Within MACE-MPA-0 (machine-learned potential), V$_5$CoPb$_2$ (#115) is found to have a single-crystal elastic constant C44 of 34.79 GPa, a ν$_H$ of 0.370, a longitudinal acoustic velocity (polycrystalline average) of 4.166 km s⁻¹, a transverse elastic wave velocity in the polycrystal of 1.892 km s⁻¹ and a Debye temperature from elastic constants of 256.0 K.